First-principles data

At the r2SCAN+rVV10 level, ordered Mg₀.₅Cd₀.₅Se (#115) (at 300 K) shows a κL of 6.9 W m⁻¹ K⁻¹, an isotope-pure lattice thermal conductivity (LTC) of 7.1 W m⁻¹ K⁻¹, a κ_lat (grain size 100 nm) of 3.8 W m⁻¹ K⁻¹, a lattice contribution to the thermal diffusivity of 4.8 mm²/s, an isochoric heat capacity per unit volume of 1.43 MJ/(m³ K) and a specific-heat-weighted anharmonic phonon linewidth in percent of frequency of 1.2.
At the r2SCAN+U level, scandium vanadium oxide (Sc₇V₉O₂₄) (#1) shows a formation energy of -3.13 eV atom⁻¹.
According to r2SCAN+rVV10, sodium yttrium selenide (NaYSe₂) (#166) has an average volume per atom of 25.2 A^3/atom.
According to r2SCAN+SOC, holes in alpha-sodium disulfide (remark: The undoped crystal's own electrons and holes change the coefficient by 10 μV/K or more up to 10¹⁸ per cm³ at 900 K, and the second set's often at heavier doping and lower temperature too. Those values hang on the gap, and on giving electrons and holes the same relaxation time. r2SCAN usually makes a gap too narrow. HSE06 gives these bands a gap of 1.89 eV) has a maximum PF/τ at 300 K of 11 ×10¹⁰ W/(m K² s), a maximum PF/τ at 600 K of 33 ×10¹⁰ W/(m K² s) and a maximum PF/τ at 900 K of 54 ×10¹⁰ W/(m K² s).